Crystal & Symmetry & Case & Theory & Remark & Result \\
\hline
Hf$_{0.25}$Zr$_{0.75}$O$_2$ (Pca2₁) doped with Ti at 6.25% of the cation sublattice & - & no applied stress, one quasirandom Zr$_{23}$Hf$_7$Ti$_2$O$_{64}$ supercell, lowest-energy route found for polarity inversion of 32 f.u., path unconstrained & LDA & not checked against measurements; may be too low; the saddle is unconfirmed & ferroelectric switching barrier 37.1 meV per formula unit \\
fully CH$_3$-functionalized Si(111), one CH$_3$ per top-layer atom & - & surface Si atom (bonded to 3 Si, and to F of the adsorbate; 2.0 Å below the adsorbate-free surface's top heavy atom) beside reacted F2 (split into CH3F (with CH3 from the slab, with no bond to the surface) and F (on Si)), at a coverage of 0.87/nm² & PBEsol ΔSCF on r²SCAN+rVV10 geometries & other products may be lower & Si 2p3/2 BE (vs. E$_{vac}$ of the adsorbate-free surface, one-point calibration to experiment) 104.24 eV; Si 2p3/2 binding energy shift relative to the substrate peak 1.03 eV \\
α-cristobalite SiO2(101) with 4.9 single silanols per nm² & - & band of the rock of CH3 bonded to N (mixed with the antisymmetric N-C stretch of CH3 bonded to N; the 2nd highest in wavenumber of 3 such; 8 modes per cell) at the reacting site before the step O-Mo(NMe2)3* → O-MoH(NMe2)2* + MeN=CH2 (earlier: Mo(NMe2)4 binds at O-H and loses NMe2 as HNMe2), 1.6 nm² cell & r²SCAN+rVV10 & not checked against measurements & infrared intensity I$_⊥$ (per cell, field perpendicular to the surface plane) 52 km/mol \\
dimolybdenum carbide (Mo$_2$C) & Pbcn & Ga diffusion via vacancies, substituting for Mo, with an Mo vacancy partner, cell setting a < c < b & PBEsol on r²SCAN geometries & not checked against measurements & E$_b$(solute–vacancy), with E$_b$ > 0 for attraction 0.41 eV \\
amorphous Al$_2$O$_3$ film with TaN(001) top and bottom electrodes and 4.8 × 10¹⁴ cm⁻² of extra oxygen & - & O atom (bonded to 1 Si at 1.72 Å and 2 Al at 1.84 Å; bonded to the added Si; 3.9 Å into the amorphous Al2O3 from the electrode's outer plane) at Si on Al's site (2.9 Å into the amorphous Al2O3 from the electrode's outer plane) in a stack & r²SCAN & one small model of the interface; the stack has a lower, rebuilt form & O Bader charge (ground state) -1.73 e; number of screening electrons drawn onto the core-hole atom in states within roughly 1 eV of the Fermi energy 0.00 \\
MgCp2 adsorbed on bare InP(110) & - & intact molecule, surface coverage 0.68 nm^-2 & r²SCAN+rVV10 & partly dissociated, with a bond stretched by over 18% & deformation energy of the substrate 0.43 eV; deformation energy of the adsorbate 1.57 eV; interaction energy (E$_{int}$) of the distorted fragments, adsorbate and surface -3.18 eV; nonlocal dispersion contribution to the adsorption energy -0.52 eV \\
the gas-phase reaction LaCp2(nPr) → LaCp2 + nPr & - & - & a collision-limit estimate on ωB97M-V//PBE0-D3(BJ) & not checked against measurements & upper-bound log10 k(p→∞) at 200 °C, with k in s⁻¹ -9.6; upper-bound log10 k(p→∞) at 300 °C, with k in s⁻¹ -4.4; upper-bound log10 k(p→∞) at 400 °C, with k in s⁻¹ -0.7 \\
amorphous GaZnO_x (Ga/Zn = 1/1) & - & Ga atom (bonded to 4 O; 3.18 Å from the defect) at an O vacancy holding one H (charge -1; as H on metal; the missing O was bonded to 2 Ga and 1 Zn; nearest metals Ga at 1.4 Å, Ga at 2.0 Å, Zn at 2.0 Å, Ga at 3.3 Å and Ga at 3.5 Å) & r²SCAN & such values missed their lab check; a learned potential made the glass; metals trap two of the electrons; includes a lasting rearrangement of the glass & gallium-71 quadrupolar coupling C_Q 15.2 MHz; EFG asymmetry parameter η 0.23 \\
hydroxylated monoclinic ZrO$_2$($\bar{1}$11) surface (4.5 bridging OH/nm²) & - & N atom (bonded to 2 C and Zr; one of 2 alike) of intact adsorbed Zr(NMe2)4, at a coverage of 0.75/nm² & PBEsol ΔSCF on r²SCAN+rVV10 geometries & its lab check passed, but had no case like this; a bond of the surface opens & N 1s BE (vs. E$_{vac}$ of the adsorbate-free surface, one-point calibration to experiment) 402.47 eV \\
GaP:Sn (F-43m, N_Sn = 7.7×10²⁰ cm⁻³, 3.12% of Ga sites) & - & regularly spaced neutral dopants, constrained to the pristine r2SCAN cell, no SO coupling & LAK on r²SCAN geometries & not checked against measurements & E$_F$ − E$_C$ (rigid-band approximation, undoped host at the same electron concentration) 0.212 eV; DOS(E$_F$) of the pristine host under equivalent rigid-band electron doping 5.9e+21 per eV per cm³ \\
amorphous In-Zn oxide (In:Zn = 5:1) & - & O atom (bonded to 4 In; 3.62 Å from the defect) at interstitial H (charge -1; as a hydroxyl; nearest metals Zn at 2.5 Å, Zn at 2.7 Å, In at 2.8 Å, In at 2.8 Å and In at 2.9 Å) & r²SCAN & not checked against measurements; a learned potential made the glass; it may ionize in a larger cell; metals trap two of the electrons, and in HSE06 such forms are almost never as stable as charge +1; without the cell's charged background, about 0.2 eV higher per unit of positive charge; with the core hole its sign may differ & initial-state O 1s core-level binding energy shift relative to the O average in the defect-free film 0.23 eV; initial-state ΔBE(O 1s) vs. the same atom without the defect 0.17 eV \\
ruthenium aluminide (RuAl) & Pm$\bar{3}$m & I at a vacancy trap on the Ru sublattice, 7 Ru and 7 Al around I, with one Al hop giving V_Al + Al_Ru & r²SCAN & rough, from a coarse k-mesh & relaxation volume 10.8 Å3 \\
gallium arsenide (GaAs) & - & $\mathrm{Na_{Ga}}$, charge -1, spin 1/2, about C3v symmetry, nucleus: As with 3 Ga at 2.40 to 2.41 Å and 1 Na at 2.65 Å, 4.55 Å from the atom with the most spin, mean of 3 alike & HSE06 & the isotropic part lacks core polarization; in a test radical the isotropic part was over 25% off the all-electron value & principal HFCC A(⁷⁵As), smallest in magnitude 2.93 MHz; intermediate-magnitude principal value of the ⁷⁵As hyperfine tensor 3.23 MHz; arsenic-75 hyperfine tensor eigenvalue with the largest absolute value 19.8 MHz \\
hexacoordinate site on the (100) face of ScF$_3$ & - & reaction Sc(OCH3)* + F* + CH3OH(g) → Sc(OCH3)2* + HF(g) at a top Sc atom (originally bonded to 6 F), lateral cell area of 1.62 nm² & rev-vdW-DF2//r²SCAN+rVV10 & not checked against measurements & reaction energy of the ligand's uptake 0.47 eV \\
CHCHO* dissociation to C$_2$H$_2$* + O* at the (100) surface of rhodium & - & - & RPBE//rev-vdW-DF2 & - & energy barrier for the surface reaction from the adsorbed initial state 1.15 eV \\
amorphous In-Zn oxide (In:Zn = 1:2) & - & O atom (bonded to 1 In and 3 Zn; 3.18 Å from the defect) at an O vacancy holding two H (charge 0; as two H on metals; the missing O was bonded to 2 In and 2 Zn; nearest metals Zn at 1.9 Å, In at 2.4 Å, Zn at 2.6 Å, In at 2.8 Å and Zn at 3.0 Å) & HSE06 on r²SCAN geometries & such values missed their lab check; a learned potential made the glass & ¹⁷O QCC (C_Q) -2.53 MHz \\
Ir(cyclo[C(CHCH$_3$)CHCHCHCH])(cod)* dissociation on Ir(211) (yielding Ir(cod)* + cyclo[C(CHCH$_3$)CHCHCHCH]*) & - & cod: 1,5-cyclooctadiene & harmonic transition-state theory on r²SCAN+rVV10//rev-vdW-DF2 & the same calculation in rev-vdW-DF2 missed its lab check on barriers; an adsorbate's ring lies on the surface, and has nearly left its metal & log10 of the forward rate coefficient in s⁻¹ at 200 °C 7.2; log10 of the forward rate coefficient in s⁻¹ at 300 °C 8.2; log10 of the forward rate coefficient in s⁻¹ at 400 °C 8.9 \\
Ge(111), with one H on each top Ge atom & - & etch step (*Ge)3GeH + N2O(g) → (*Ge)2GeH-O-*Ge + N2(g) (N2O inserting O into the Ge-Ge back bond), 1.25 nm² cell & HSE06-D3(BJ)//r²SCAN+rVV10 & its k-points omit Γ, so the gap may be too wide & lowest unoccupied eigenvalue of the reacted slab, referenced to the vacuum level, with no gas-phase products present -3.14 eV \\
the aqueous cleavage of the Si-Si bond of SiF3-SiH2CH3 (a cluster model of carbon-doped silicon) by water & - & 3 further explicit waters, in pure water, associative path & LC-ωPBE-D3(BJ)/SMD//B3LYP-D4 & this method missed its lab check; a lower path may exist & overall free-energy barrier ΔG‡ (25 °C, largest climb from the reactants or any earlier minimum) 132.6 kJ/mol; log10 k (Eyring, per bond, k in s⁻¹, 25 °C, pure water) -10.4 \\
pristine (0001) facet of β-phase Si$_3$N$_4$ & - & Sn atom (bonded to 4 N, and to N of the surface) of intact adsorbed Sn(NMe2)4, at a coverage of 0.67/nm² & HSE06 ΔSCF on r²SCAN+rVV10 geometries & not checked against measurements; the surface is metastable, as it has a lower form; less sure, as electrons probably drifted into a level that the hole pulls down & Sn 3d5/2 binding-energy shift from the gas-phase Sn(NMe2)4 reference (Sn bonded to 4 N) 1.28 eV \\
polar orthorhombic hafnium oxide & Pca2$_1$ & $\mathrm{Ag_{i}}$ & HSE06 & this charge state isn't settled & r$_{min}$(Ag–O), charge state q = -5 2.20 Å \\
P substituting for Al at the Σ5 (210)[001] symmetric tilt grain boundary in CsCl-type NiAl & - & 1.36 solute atoms per nm² & PBEsol & not checked against measurements & segregation energy at the most favorable site relative to the corresponding bulk NiAl site, negative if segregating -0.91 eV \\
α-quartz germanium dioxide & P3$_1$21 & $\mathrm{v_{Ge}}$-$\mathrm{H_{i}}$ pair, charge 0, spin 1/2, about C1 symmetry, nucleus: O with 1 Ge at 1.78 Å, with the most spin & HSE06 & - & atomic p spin population ρ$_p$ (PAW sphere) 0.747 electrons \\
As dangling bond (backed by one Al, one Ga and one In) near the interface of Al$_2$O$_3$ on As-terminated In$_{0.5}$Ga$_{0.5}$As(001) & - & 1.1 Å into the In0.5Ga0.5As from interface 1, the upper As-terminated (001) face of In0.5Ga0.5As against Al2O3, total charge 0, reaction: As-H + H2O → As-OH + H2 & r²SCAN+rVV10 & one path at one site in one model; an end point may not be fully relaxed; may include a change elsewhere in the stack; the path dips below its end; not checked against measurements & energy difference between final and initial states, E$_f$ − E$_i$ 1.17 eV \\